Calculated properties

With HISS, we obtain for MgYScPt2 (I-4m2) a theoretical band gap E_g of 0.00 eV.
Calculations on Sc₂SiGeO₇ (Cm) (-0.75% equibiaxial strain in (001)) with MN12-SX yield a theoretical band gap E_g of 6.73 eV.
With r²SCAN0, we obtain for ZrSiC₂ (P3m1) (+2.4% equibiaxial strain in (0001), other strain components zero) a theoretical band gap E_g of 2.43 eV.
Calculations on perovskite KZnF₃ (Pm-3m) with DFT-LDA yield a theoretical band gap E_g of 3.74 eV.
Calculations on ordered LaSb₀.₇₅As₀.₂₅ (Pm-3m) with SCAN yield a theoretical band gap E_g of 0.00 eV.
Calculations on AgIrS₂ (R-3m) with HSE yield a theoretical band gap E_g of 1.36 eV.
Calculations on KICl₂ (R-3m) (lattice parameters set to RbICl₂ values) with HSE yield a theoretical band gap E_g of 3.28 eV.
With SCAN, we obtain for FePtNi (I4mm) a theoretical band gap E_g of 0.00 eV.
With HSE, we obtain for ordered AlP₀.₂₅As₀.₇₅ (P-4m2) (+3% equibiaxial strain in (001)) a theoretical band gap E_g of 1.83 eV.
Calculations on Sc₂AgGa₃ (P3m1) with HISS yield a theoretical band gap E_g of 0.00 eV.
Calculations on Ta₃Pd₂ (I4/mmm) with rev-vdW-DF2 yield a theoretical band gap E_g of 0.00 eV.
With DFT-LDA, we obtain for Mo₂Ru (I4/mmm) (lattice parameters set to Ta₂Ru values) a theoretical band gap E_g of 0.00 eV.